According to DFT (PBE), C2 Mo1 Si1 (P63mc, #186) (remark: doubtful: the average over energy may be far from the value at the Fermi level itself, and can even change the other way) has a density of states within about 0.4 eV of the Fermi level of 0.462 states/eV per atom.
According to r2SCAN meta-GGA, a nanosheet of Ge1 S1 Se1 (P3m1, #156) (3-layer) (remark: doubtful: the gap is so narrow that the bands may be crossed or inverted) has a computed band gap of 0.09 eV.